Simulation summary

When vacancy-mediated migration of Re in cubic RuAl (ruthenium monoaluminide) (space group #221) (substitutional on the Al site, paired with V_Al) is calculated with r2SCAN (remark: in the lowest pair an atom of Ru has filled the Al vacancy and left its own site empty), the Bader charge on Re in the most stable configuration is 0.25 e, the Re magnetic moment in the lowest-energy configuration is 0.02 μB, the relaxation volume Ω_rel of the lowest-energy state is 0.0 Å³, the shortest Re-Ru distance in the lowest-energy state is 2.52 Å and the shortest Re-Al distance in the lowest-energy state is 2.95 Å.